Simulation summary

r²SCAN with semicore states gives an O atom (bonded to 1 In and 3 Zn at 1.97 to 2.13 Å) in amorphous oxide with a metal composition of In:Ga:Zn = 5:1:6 (defect-free, melt-quenched sample 4) (remark: such values missed their lab check; a learned potential made the glass) a ¹⁷O quadrupole coupling constant (C_Q) of 3.01 MHz. DD-RSH-CAM gives interstitial chromium in corundum (Al$_{2}$O$_{3}$) (remark: a lower state may be missing; the guest may have taken a host atom's site; a further charge may be stable; the carriers may be the host's own; a charge may not be stable; this method missed its lab check) a most positive stable charge state of 4 e. rev-vdW-DF2 gives an adlayer of NO on Mo/Si-terminated tetragonal MoSi2(110) (1.25 nm² cell) a φ (coverage 2.4 nm⁻²) of 5.21 eV, an adsorbate Bader charge, averaged over the adlayer, at 2.4 adsorbates/nm² of -0.94 e, a φ (coverage 5.6 nm⁻²) of 5.38 eV, an adsorbate Bader charge, averaged over the adlayer, at 5.6 adsorbates/nm² of -0.97 e, a φ (coverage 8.0 nm⁻²) of 5.47 eV and an adsorbate Bader charge, averaged over the adlayer, at 8.0 adsorbates/nm² of -1.16 e. TASK gives interstitial H near the SiO$_{2}$/GaN interfaces on both polar faces (SiO$_{2}$/GaN(000$\bar{1}$) (N face) interface 2, 2.2 Å into the GaN, 1 N bonded at q = +1, 3 Ga bonded at q = -1) (remark: one site in one model; one charge is only metastable; the same calculation in HSE06 missed its lab check) a thermodynamic charge-state transition energy (+1/0) from the valence band top of GaN of 4.11 eV. ωB97M-V//r²SCAN+rVV10 predicts that AlHMe2 adsorbed on bare Ge(100), with buckled dimers (p(2×2)) (coverage 0.78 per nm², reacted: split into AlC2H6 (on Ge) and H (on Ge), 1 Al-H bond opened) (remark: the same calculation in r2SCAN+rVV10 missed its lab check; counts from the monomer, though the vapour can be largely dimers; other products may be lower) has a reactive adsorption energy from the gas (negative if exothermic) of -2.01 eV. r²SCAN + T-matrix and Boltzmann transport gives V_O in corundum-type Ga$_{2}$O$_{3}$ (1×10²⁰ cm⁻³ of defects in the +2 charge state, neglecting phonon-carrier scattering) (remark: this method missed its lab check on dopants that give free carriers; the defect's scattering is probably a little low; the change in the bonds probably reaches beyond the atoms calculated; a lower structure may have been missed; this charge state may not be the stable one) a mean phonon-defect scattering rate τ⁻¹ at a frequency of 1.5 THz of 3.3 ns⁻¹, a mean phonon-defect scattering rate τ⁻¹ at a frequency of 2 THz of 11 ns⁻¹, a mean phonon-defect scattering rate τ⁻¹ at a frequency of 3 THz of 57 ns⁻¹, a mean phonon-defect scattering rate τ⁻¹ at a frequency of 4 THz of 81 ns⁻¹, a mean phonon-defect scattering rate τ⁻¹ at a frequency of 6 THz of 65 ns⁻¹ and a mean phonon-defect scattering rate τ⁻¹ at a frequency of 8 THz of 130 ns⁻¹. r²SCAN-D4/SMD//B3LYP-D4 gives the formation of NH$_{2}$Br and InBr(OH)$_{2}$(H$_{2}$O) from Br$_{2}$ and In(OH)$_{2}$(NH$_{2}$)(H$_{2}$O) in aqueous solution (1 molar in pure water, molecules treated as undissociated, explicit solvent omitted) (remark: checked against only a few measurements) a Gibbs free energy of reaction at 25 °C of -24.8 kJ/mol. r²SCAN+rVV10 gives P42/nmc HfO$_{2}$ containing 6.25 cation% Y, compensating O vacancies on 1.56% and further uncompensated O vacancies on 1.56% of the O sites (zero stress, one Hf$_{30}$Y$_{2}$O$_{62}$ special quasirandom structure (SQS)) (remark: not checked against measurements; the tetragonal cell is distorted, and is tetragonal only on average; the atoms moved further after the cell was relaxed, which leaves some stress) a Hill bulk modulus, B$_{H}$ of 216 GPa and an arithmetic mean of the Voigt and Reuss shear moduli of 45 GPa.